## Hf2 Se6 Zr1 in P-31m, freestanding sheet, 3 monolayers
SevenNet-l3i5+D3(BJ) (machine-learned potential) results
cleavage energy: 0.45 J/m²